Simulation summary

Within r2SCAN with HSE06 band edges, Cu on the Pb site in macedonite (PTO) (remark: less sure for a partly filled d or f shell; the host's gap is unsure; this method missed its lab check) is found to have an E(+/0) - E_VBM of 0.67 eV, an E_CBM - E(+/0) of 2.39 eV, an E(0/-) - E_VBM of 2.15 eV and an E_CBM - E(0/-) of 0.90 eV.